Simulation summary

BH₃ on amorphous HfO₂ with 6.7 OH/nm² (coverage 0.84 per nm², intact) was studied in r²SCAN+rVV10 (remark: one small patch, and a learned potential made the glass), where its shortest bond from adsorbate H to surface Hf equals 2.23 Å, its shortest bond from adsorbate B to surface O equals 1.51 Å and its largest change in B-H bond length on adsorption equals 0.055 Å.